Formula  Symmetry  Functional  Average spin moment per Fe atom including induced moments [μ_B]
Zr3Fe  C2/m  r²SCAN  1.09